formula & symmetry & functional & lowest optical phonon at the zone centre (negative if imaginary) [cm⁻¹] \\
\hline
In$_3$N$_7$Sc$_4$ & R3m, rhombohedral & PET-OMat-S+D3(BJ) (machine-learned potential) & 66.14 \\